1. Sc₂SiBSe (No. 194): DFT (r2SCAN) energy of formation -1.15 eV/atom
2. MnFe2TiO6 (R3): r2SCANh net moment 0.50 μB/atom
3. YCuSi2 (Cmcm): r2SCAN+rVV10, from the Fermi surface mean plasma frequency 3.72 eV
4. W(TeO3)3 (P63): DFT (r2SCAN) electronic permittivity by r2SCAN 5.82
5. Ti-V-W-Zn compound Ti₂V₂W₃Zn (No. 99), spin-orbit: if heavy: Eliashberg theory (on r2SCAN's linear response, with PBEsol's spin-orbit correction) coherence length without defects in r2SCAN, with any correction for spin-orbit coupling 95 nm, spread of the superconducting gap over the Fermi surface in r2SCAN, with any correction for spin-orbit coupling 69 %, product of λ and the phonons' mean square energy in r2SCAN, with any correction for spin-orbit coupling 297 meV²
6. MgNiO2 (Imma): r2SCAN+U largest atomic moment 1.66 μB, magnetisation 0.00 T, lead of parallel spins over the best other order -107 meV per magnetic atom
7. strontium chromium oxide SrCrO₂ (No. 123): r2SCAN+U net moment 0.00 μB/atom
8. tantalum tungsten gallium carbide Ta₄WGa₃C (No. 182), (101̄1) slab: DFT (r2SCAN) surface energy 2.55 J/m2
9. CoAl5(BO3)6 (P-3), temperature: 300: Boltzmann equation in the hybrid HSE06 mean lattice thermal conductivity in HSE06 at 300 K 34.0 W/(m K), lattice thermal conductivity in its worst direction at 300 K by the Boltzmann equation in HSE06 29.98 W/(m K), ratio of the best direction's lattice thermal conductivity to the worst's at 300 K by the Boltzmann equation in HSE06 1.20, mean width of the phonons, as a share of their frequency, at 300 K by the Boltzmann equation in HSE06 0.56 %
10. Sr2LaMgIr (P4/mmm): DFT (r2SCAN) theoretical band gap 0.00 eV
11. InSbSeS₂ (No. 160): HSE06+D3 scattering efficiency of the strongest Raman line above 50 cm⁻¹ in HSE06 12925.2 10⁻⁹ per cm and steradian, scattering efficiency of all the Raman lines above 50 cm⁻¹, longitudinal ones aside, in HSE06 45466.9 10⁻⁹ per cm and steradian, share of the strongest Raman line in the spectrum's area, in HSE06 28 %, highest vibration at Γ, without the longitudinal shift, in HSE06 297 cm⁻¹
12. chalcopyrite zinc silicon phosphide (No. 122): HSE06 with spin-orbit coupling where it matters mean electron mass 0.35 m_e; vs lab value: electron mass 0.4 m_e (single crystal)